Calculated properties

a mean-field microkinetic model on rev-vdW-DF2 (worse than guessing on published processes) predicts that thermal-mode ALD W on W(110) (precursor: WO₂Cl₂, co-reactant: NH₃) (doses: 10 Pa for 2 s then 100 Pa for 10 s, with 5 s purges) (remark: this model missed its lab check; saturation is unsure, as dense layers rebuild the surface; no growth of W, with solid W2N favoured; that may be false, as this functional puts deposition too far uphill) has a net W growth per cycle (100 °C) of 0.00 atoms/nm² and a net W growth per cycle (200 °C) of 0.00 atoms/nm².